Compound  System  Method  Remark  Core-level C 1s binding-energy shift (relative to C bonded to H, O and 2 C in gaseous iPrOH) [eV]
α-cristobalite SiO2(101) surface with 4.9 single silanol groups per nm²  C atom (in C3H7Cl2HfO; bonded to H, O and 2 C) of the adsorbed product of the step O-HfCl3* + iPrOH → O-HfCl2(OiPr)* + HCl (earlier: HfCl4 binds at O-H and loses Cl as HCl), adsorbed at an areal density of 0.61/nm²  PBEsol ΔSCF on r2SCAN+rVV10 geometries  not checked against measurements; the product may have lower forms  -0.33